Compound  Symmetry  System  experimental value  Theory  Remark  Specific surface energy [J m⁻²]
ZrGeTe4  Cmc21  (110) surface, 11.6 Å film  -  PW91  doubtful: it includes the strain energy of another functional's geometry  0.55
Fe(001) slab  No. 225  3.4 Å film  Fe (phase not stated): mean surface energy = 2.08 J/m² (at the melting point)  MACE-MPA-0 (machine-learned potential)  -  2.15